Computed values

According to PBEsol on HSE06 geometries, a Nb(Zr)-N(O) pair in monoclinic ZrO2 (P2_1/c, monoclinic) (charge +1, spin 1/2, on the O site with 3 Zr at a mean 2.09 Å, about C1 symmetry, nucleus: Nb with 6 O at 1.91 to 2.23 Å and 1 N at 2.02 Å, part of the defect, 2.02 Å from the atom with the most spin) (remark: not checked against measurements; this charge is never the stable one; the sign means little, as η is near 1) has a ⁹³Nb NQCC of 56.1 MHz.